Computed values

According to ωB97X-D3(BJ), gaseous GaCl(NH2)2 (name: diamidochlorogallium) has a zero-point energy correction of 1.412 eV, a lowest harmonic wavenumber ν̃_min of 128 1/cm and a maximum harmonic vibrational wavenumber of 3736 1/cm.